an N dangling bond (backed by two Si) with added H near the interface of SiO2 on Si3N4 (model 2), 1.2 Å into the amorphous Si3N4 from interface 2 by TASK (remark: one site in one model; one charge is only metastable; the glass itself may hold the carrier; a lower structure may be missing; the same calculation in HSE06 missed its lab check) → transition level above valence band of amorphous Si3N4 (+2/+1) -0.10 eV